DFT results

Within r2SCAN + T-matrix, substitutional manganese on the carbon site in 4H-SiC (space group P6<sub>3</sub>mc, hexagonal) (4H polytype, quasi-cubic (k) C site, charge +1, 2 unpaired electrons, Mn relaxed off the site, like an interstitial beside a vacancy) (remark: not checked against measurements; the defect's scattering is probably a little low; a charged defect's resonance can depend on the cell's size; leaves out scattering by the defect's spin or reorientation) is found to have a lowest resonant phonon-scattering frequency, sharp or broad, from the scattering phase shifts of 4.9 THz.